Calculated properties

Q: What does PBEsol+DMFT give for neutral V_{Cr} in CrCo₅As [#123] (28 atoms/cell)?
A: The largest long-lived d-shell local moment in the paramagnetic state is 0.518 μ_B and the largest unscreened (instantaneous) d-shell local moment is 2.050 μ_B.